rMS-RPBEl predicts that Lu2HfN2S2 (I4/mmm) has a harmonic mean of the directional hole effective masses of 0.338 m_e.
r2SCAN predicts that ordered Mg0.2Cd0.4Zn0.4O (I-4m2) (+1.6% biaxial strain in the (001) plane) has a median ħω of optical transitions of 6.328 eV, an E(ε) − E(0) of 1.420 meV atom⁻¹ and an avg. in-plane stress (+ = tension) of 1.067 GPa.